Simulation summary

| compound | symmetry | method | result |
|---|---|---|---|
| cubic CaCu3Fe2Sb2O12 | Pn-3 | r²SCAN+U | local magnetic moment on Cu -0.64 Bohr magnetons; local magnetic moment on Fe 4.01 Bohr magnetons |
| rhombohedral GdCuO3 | R-3c | r2SCAN meta-GGA | conduction-band density-of-states effective mass 5.8 mₑ; effective density of states for electrons at room temperature 3.5e+20 per cm³; E(next same-spin CB) − E(lowest CB) 0.59 eV; effective mass of holes 0.75 mₑ; valence band DOS mass 2.5 mₑ; 300 K effective density of valence-band states NV 9.8e+19 per cm³ |